Simulation summary

At the Boltzmann equation in r2SCAN+rVV10 level, CaPb$_{3}$Se$_{4}$ (space group Cmmm) shows an off-diagonal fraction κ$_{OD}$/κ$_{L}$ at room temperature (BTE, r2SCAN) of 14.26 %, a highest-to-lowest directional ratio of lattice thermal conductivity κ$_{l}$ at room temperature obtained by solving the BTE with r2SCAN force constants of 1.12, a vdW-corrected r2SCAN phonon thermal conductivity κ$_{ph}$ in the direction of poorest heat conduction at room temperature of 1.46 W/m·K, a mean fractional phonon linewidth at room temperature from r²SCAN Boltzmann transport calculations of 5.41 % and an average κ$_{L}$ at room temperature (BTE, r2SCAN) of 1.56 W/m·K.
According to r2SCAN meta-GGA, P$_{2}$SeY$_{3}$ (space group P-3m1) has a ρ$_{ph}$(300 K) along the best-conducting direction (r2SCAN, SOC-corrected where applicable) of 12.91 uOhm cm.
At the r2SCAN meta-GGA level, the (121) surface of SrCdSi2P4 (space group I-4) shows a surface energy γ of 0.62 J/m².
According to r2SCAN meta-GGA, Hf$_{4}$N$_{4}$Sc (space group I4/m) has a formation energy per atom of -1.78 eV atom⁻¹.